DFT results

formula & space group & functional & result \\
\hline
BeGaBS4 & I222 & HSEsol & ΔEf -0.6 eV atom⁻¹ \\
Lu2Se3 & Fddd & DFT (PBEsol) & ΔEf -1.8 eV atom⁻¹ \\
Sr4N2Cl5 & Immm & r2SCAN+rVV10 & K0 41 GPa \\
Tl2SiXeF6 & I4/mmm & DFT (r2SCAN) & ΔEf -2.5 eV atom⁻¹ \\